Nb$_{8}$Ni$_{3}$Ru (C2/m) | DFT-HSE06 | mean atomic volume: 16 Å^3/atom